Task: estimate the hybrid DFT (HSE06) result for Al_In with added F near the a-HfO2/a-In2O3 interface (a-In2O3 side of interface 1, d = 6.7 Å) (remark: one site in one model; the glass itself may hold the carrier; includes a wider rearrangement of the stack; involves a charge at which the stack's own anions bond to each other; this method missed its lab check).
Answer: ε(+2/+1) − E_VBM, a-In2O3 1.27 eV and ε(+1/-1) − E_VBM, a-In2O3 1.72 eV